Computed values

[PBEsol, with HSE06's band energies] Ag₂Ga₂SeS₃ in C2: ambipolar mobility = 101 cm²/(V s)